Calculated properties

* gaseous Ru(CNMe), name: (methyl isocyanide)ruthenium: ωB97X-D3(BJ) zero-point energy 1.265 eV, harmonic wavenumber of the highest-frequency mode 3125 1/cm
* gaseous Ti(OMe)3(SMe)⁺, doublet, cation of: (methanethiolato)trimethoxotitanium: ωB97X-D3(BJ) zero-point energy 4.486 eV
* gaseous V(OMe)2⁺, triplet, cation of: dimethoxovanadium: ωB97X-D3(BJ) zero-point energy 2.296 eV
* gaseous Zr(vinyl)4⁺, doublet, rearranged, cation of: tetravinylzirconium: ωB97X-D3(BJ) zero-point energy 4.620 eV